Computed values

CCSD(T)//PBE0-D3(BJ) run on the gas-phase reaction AlCl2(OEt) → AlCl2(OH) + C2H4 (remark: not checked against measurements) finished: activation enthalpy at 298 K (one step) = 263.9 kJ/mol
ωB97M(2)//PBE0-D3(BJ) run on gas-phase reaction AlHF2 → AlF + HF (remark: the same calculation in ωB97M-V missed its lab check on main-group barriers) finished: activation enthalpy at 298 K (one step) = 310.9 kJ/mol
ωB97M-V//PBE0-D3(BJ) run on gas-phase reaction ZnCl(OiPr) → ZnHCl + Me2CO (remark: not checked against measurements) finished: activation enthalpy at 298 K (one step) = 131.0 kJ/mol, Gibbs energy of activation at 298 K and 1 bar (one step) = 133 kJ/mol, Gibbs energy of activation at 500 K and 1 bar (one step) = 133 kJ/mol, Gibbs energy of activation at 700 K and 1 bar (one step) = 133 kJ/mol
r²SCAN-D4//ωB97X-D3(BJ) run on homogeneous gas reaction SiCl4 + SiH3 → SiCl3 + SiH3Cl (abstraction route) (remark: the same calculation in ωB97M-V missed its lab check on activation energies) finished: activation enthalpy at 298 K (from separated reactants, doublet path) = 49.7 kJ/mol
PBE0-D3(BJ)//ωB97X-D3(BJ) run on gas-phase reaction MoOCl4 + cyclo[OSiH2OSiH2] → MoO(OSiH2OSiH2Cl)Cl3, second reactant: a molecular model of a siloxane ring of two Si; surface modeled: silica (remark: not checked against measurements) finished: activation enthalpy at 298 K (from separated reactants, singlet path) = -28.9 kJ/mol
CCSD(T)//ωB97M-V run on the gas-phase reaction InI3 + HF → InFI2 + HI (remark: not checked against measurements; the saddle lies below the separated products; the barrier from the reactants' complex may be much higher) finished: activation enthalpy at 298 K (one step, from separated reactants) = 52.8 kJ/mol
r²SCAN-D4//PBE0-D3(BJ) run on gas-phase reaction W(OiPr)6 + NH3 → W(NH2)(OiPr)5 + iPrOH (remark: not checked against measurements; the barrier from the reactants' complex may be much higher) finished: activation enthalpy at 298 K (one step, from separated reactants) = 112.5 kJ/mol
ωB97M-V//PBE0-D3(BJ) run on gas-phase reaction Zn(OEt)2 → Zn(OH)(OEt) + C2H4 (remark: not checked against measurements) finished: activation enthalpy at 298 K (one step) = 251.1 kJ/mol, Gibbs energy of activation at 298 K and 1 bar (one step) = 248 kJ/mol, Gibbs energy of activation at 500 K and 1 bar (one step) = 246 kJ/mol, Gibbs energy of activation at 700 K and 1 bar (one step) = 243 kJ/mol